Computed values

Al2PAs (space group R3m), +3% biaxial strain in the (0001) plane by GFN1-xTB (tight binding) => mean atomic volume 22.4 Å³ per atom
TiK2F6 (space group No. 164) by DFT-r2SCAN => static dielectric constant κ 7.8